We ran r²SCAN+rVV10 on one CO molecule in Si4O5N2 in the amorphous state (saddle point at the diffusion bottleneck in one simulation cell, ring of 8 Si + 3 N + 5 O, center 1.92 Å from the nearest unperturbed host atom, closest contact d(C–O) = 2.34 Å) (remark: a learned potential made the glass; for the intact gas, which may also react with the glass) and found that its Bader charge of the molecule is -0.04 e, its bond length in the molecule is 1.139 Å, its largest displacement of an atom of the glass is 0.59 Å and its strain energy of the glass is 0.47 eV.
When one CO2 molecule in SiO2 in the amorphous state (static structure, most stable location in one simulation box, center-to-nearest-atom distance in undisturbed glass: 2.98 Å, shortest O···O contact: 2.85 Å) is calculated with r²SCAN+rVV10 (remark: a learned potential made the glass), the Bader charge of the molecule is -0.02 e, the longest bond length in the molecule is 1.170 Å, the largest displacement of an atom of the glass is 0.15 Å and the strain energy of the glass is 0.04 eV.
When one Cl2 molecule in porous OSG low-k dielectric (SiCOH) with Si:CH3 = 3:2 (represented by Si27C18O45H54) (energetically preferred site in one glass model, centered 3.2 Å from the nearest atom of the unperturbed network, closest approach Cl–H at 2.79 Å, guest at rest) is calculated with r²SCAN+rVV10 (remark: the glass is a bond-switching model; for the intact gas, which may also react with the glass), the Bader charge of the molecule is -0.01 e, the bond length in the molecule is 1.985 Å, the largest displacement of an atom of the glass is 0.20 Å and the strain energy of the glass is 0.01 eV.
We ran r²SCAN+rVV10 on one H2O molecule in InGaZnO4 in the amorphous state (energetically preferred site in one glass model, centered 2.33 Å from the nearest atom of the unperturbed network, closest approach H–O at 1.48 Å, guest at rest) (remark: a learned potential made the glass; bonds of the glass change; for the intact gas, which may also react with the glass) and found that its Bader charge of the molecule is -0.03 e, its longest bond length in the molecule is 1.041 Å, its largest displacement of an atom of the glass is 0.41 Å and its strain energy of the glass is 0.63 eV.
We ran r²SCAN+rVV10 on one H2 molecule in a-SiN:H with 20 at.% H (Si44N62H26 model) (at one cell's bottleneck, in a ring of 10 Si and 10 N atoms, centred 1.52 Å from the nearest atom of the undisturbed glass, closest contact H to H 1.73 Å, at the transition state) (remark: the glass is a bond-switching model) and found that its Bader charge of the molecule is -0.01 e, its bond length in the molecule is 0.742 Å, its largest displacement of an atom of the glass is 0.30 Å and its strain energy of the glass is 0.13 eV.
We ran r²SCAN+rVV10 on one NO molecule in amorphous SiOCN with 11 at.% H (Si40O40N18C10H14 model) (at one cell's bottleneck, in a ring of 7 Si, 2 N and 5 O atoms, centred 1.8 Å from the nearest atom of the undisturbed glass, closest contact N to O 2.40 Å, at the transition state) (remark: the glass is a bond-switching model; the search can miss sites where the gas takes an electron or reacts) and found that its Bader charge of the molecule is -0.05 e, its share of the free molecule's spin that stays on it is 0.96, its bond length in the molecule is 1.166 Å, its largest displacement of an atom of the glass is 1.37 Å and its strain energy of the glass is 0.80 eV.
When one H2 molecule in TiO2 in the amorphous state (at the transition state in the bottleneck of one simulation cell, within a ring of 4 Ti and 4 O, centered 1.83 Å from the nearest atom of the unperturbed glass, shortest contact H···O 1.91 Å) is calculated with r²SCAN+rVV10 (remark: a learned potential made the glass; for the intact gas, which may also react with the glass), the Bader charge of the molecule is 0.04 e, the bond length in the molecule is 0.758 Å, the largest displacement of an atom of the glass is 0.42 Å and the strain energy of the glass is 0.53 eV.
We ran r²SCAN+rVV10 on one N2 molecule in amorphous SiC:H with a hydrogen content of 42 at.% (simulation cell Si40C44H60) (energetically preferred site in one glass model, centered 2.9 Å from the nearest atom of the unperturbed network, closest approach N–H at 2.61 Å, guest at rest) (remark: the glass is a bond-switching model) and found that its Bader charge of the molecule is -0.02 e, its bond length in the molecule is 1.113 Å, its largest displacement of an atom of the glass is 0.04 Å and its strain energy of the glass is 0.00 eV.
We ran r²SCAN+rVV10 on one CO molecule in hydrogenated amorphous Si network (H12Si108) in which 10% of the atoms are H (energetically preferred site in one glass model, centered 2.34 Å from the nearest atom of the unperturbed network, closest approach C–H at 2.35 Å, guest at rest) (remark: a learned potential made the glass; for the intact gas, which may also react with the glass) and found that its Bader charge of the molecule is -0.09 e, its bond length in the molecule is 1.143 Å, its largest displacement of an atom of the glass is 0.16 Å and its strain energy of the glass is 0.06 eV.
When one H2 molecule in non-crystalline SiCN hydrogenated to 21 at.% H (cell formula Si46N32C26H28) (static structure, most stable location in one simulation box, center-to-nearest-atom distance in undisturbed glass: 2.15 Å, shortest H···H contact: 2.15 Å) is calculated with r²SCAN+rVV10 (remark: the glass is a bond-switching model; for the intact gas, which may also react with the glass), the Bader charge of the molecule is -0.01 e, the bond length in the molecule is 0.749 Å, the largest displacement of an atom of the glass is 0.06 Å and the strain energy of the glass is 0.00 eV.
We ran r²SCAN+rVV10 on one H2O molecule in Si36O75H6 model of amorphous SiO2 with a 1:6 OH-to-Si ratio (energetically preferred site in one glass model, centered 2.35 Å from the nearest atom of the unperturbed network, closest approach O–H at 1.59 Å, guest at rest) (remark: the glass is a bond-switching model) and found that its Bader charge of the molecule is 0.02 e, its longest bond length in the molecule is 0.975 Å, its largest displacement of an atom of the glass is 1.19 Å and its strain energy of the glass is 0.18 eV.
We ran r²SCAN+rVV10 on one H2O molecule in non-crystalline SiCN hydrogenated to 39 at.% H (cell formula Si36N22C28H54) (single-cell bottleneck, center-to-nearest-atom distance 1.24 Å in the pristine glass, closest approach 1.76 Å between H and N, evaluated at the transition state) (remark: the glass is a bond-switching model; for the intact gas, which may also react with the glass) and found that its Bader charge of the molecule is -0.05 e, its longest bond length in the molecule is 0.980 Å, its largest displacement of an atom of the glass is 1.97 Å and its strain energy of the glass is 0.82 eV.